First-principles data

When PNO2F6 (No. 12) (under 1 GPa pressure) is calculated with DD-PBE0, the calculated smallest direct gap is 9.843 eV. We ran r²SCAN+rVV10 on Cs2Na2HfSe4 (No. 21) (cell parameters taken from Cs2Ag2HfSe4) and found that its calculated smallest direct gap is 3.070 eV. We ran DSH on SnTiBr6 (No. 12) and found that its calculated smallest direct gap is 1.921 eV. We ran GGA-PBEsol on anti-K2NiF4-type K4OBr2 ([110] axis strained uniaxially by +1%) and found that its calculated smallest direct gap is 0.990 eV. We ran LDA on Sb2S3 (No. 11) and found that its calculated smallest direct gap is 1.062 eV. In the lab, Sb2S3 (Pnma) shows a smallest direct gap of 1.72 eV (single crystal, optical absorption). We ran HSEsol on InGa5Te3Se3 (No. 8) (under 0.5 GPa pressure) and found that its calculated smallest direct gap is 1.521 eV. When Hg3Zn2Se5 (No. 8) is calculated with M06-HF, the calculated smallest direct gap is 5.501 eV. We ran SCAN0 on Be4ZnSe5 (No. 119) and found that its calculated smallest direct gap is 4.480 eV. When SnS2 (No. 166) (uniaxial ε_[1-100] = +2.4%, ε⊥ = 0) is calculated with HSE06+D3, the calculated smallest direct gap is 2.351 eV, the energy relative to the unstrained cell is 5.210 meV/atom and the uniaxial stress, positive in tension is 2.916 GPa. Experimentally, unstrained SnS2 (CdI2 type, P-3m1) has a smallest direct gap of 2.88 eV (single crystal, forbidden direct transitions, optical absorption). We ran GGA-PBEsol on Cd4MgBeSe4Te2 (No. 25) (under 3 GPa pressure) and found that its calculated smallest direct gap is 0.881 eV. We ran evGW0@r²SCAN on Ge4SeTe3 (No. 26) (ε_biax = +3% in the (001) plane, all other strains zero) and found that its calculated smallest direct gap is 0.674 eV. We ran r²SCANh on Li2CdSnS4 (No. 121) and found that its calculated smallest direct gap is 3.055 eV. Experimentally, Li2CdSnS4 (Pmn21) has an optical gap of 3.26 eV (diffuse-reflectance spectroscopy).